Simulation summary

formula; theory; remark; result
P21/c As2Se3(010) on I-42d AgAlSe2(101); r2SCAN+rVV10 with HSE06 band edges; -; "band offset VBM(As2Se3) − VBM(AgAlSe2) 0.06 eV; band offset CBM(As2Se3) − CBM(AgAlSe2) -0.28 eV"
P-3m1 ZrSe2(0001)/P-3m1 HfS2(0001) heterojunction; r2SCAN+rVV10 with HSE06 band edges; -; "band offset VBM(ZrSe2) − VBM(HfS2) 1.15 eV; band offset CBM(ZrSe2) − CBM(HfS2) 0.15 eV"
P63/mmc Li3P(0001)/R-3m YOF(0001) heterojunction; r2SCAN+rVV10 with HSE06 band edges; -; "band offset VBM(Li3P) − VBM(YOF) 4.06 eV; band offset CBM(Li3P) − CBM(YOF) -1.31 eV"
P21/c La2Si2O7(011)/C2/c LaNbO4(010) heterojunction; r2SCAN+rVV10 with HSE06 band edges; -; "band offset VBM(La2Si2O7) − VBM(LaNbO4) 0.47 eV; band offset CBM(La2Si2O7) − CBM(LaNbO4) 2.15 eV"
Pm-3m Ca3PN(110)/Pnma LaYO3(100) heterojunction; r2SCAN+rVV10 with HSE06 band edges; -; "band offset VBM(Ca3PN) − VBM(LaYO3) 3.32 eV; band offset CBM(Ca3PN) − CBM(LaYO3) -1.41 eV"
P4/nmm PrOI(001)/Pm-3m LaAlO3(110) heterojunction; r2SCAN+rVV10 with HSE06 band edges; 4f levels left out; "band offset VBM(PrOI) − VBM(LaAlO3) 0.60 eV; band offset CBM(PrOI) − CBM(LaAlO3) 0.06 eV"
R-3m RbLuSe2(10-11)/Pna21 MgSiN2(100) heterojunction; r2SCAN+rVV10 with HSE06 band edges; -; "band offset VBM(RbLuSe2) − VBM(MgSiN2) 1.15 eV; band offset CBM(RbLuSe2) − CBM(MgSiN2) -1.79 eV"
Fm-3m RbF(100)/Cmcm La3TaO7(100) heterojunction; r2SCAN+rVV10 with HSE06 band edges; -; "band offset VBM(RbF) − VBM(La3TaO7) -2.87 eV; band offset CBM(RbF) − CBM(La3TaO7) -0.06 eV"